Compound & Case & Functional & Remark & Reacting Hf-C distance at the transition state [Å] & Reacting C-W distance at the transition state [Å] \\
\hline
clean W(110) & reaction Hf(MeCp)2Me(OMe) → Hf(MeCp)2(OMe)* + Me* (Hf(MeCp)2Me(OMe) = methoxo(methyl)bis(methylcyclopentadienyl)hafnium) at a full inhibitor layer of bis(dimethylamino)dimethylsilane (bound by SiMe2(NMe2)2 → SiC4H12N* + C2H6N*; 1.3 per nm²), 1.48 nm² cell & r2SCAN+rVV10 & an unconfirmed saddle; the inhibitors move aside, over an unknown barrier & 2.82 & 2.57 \\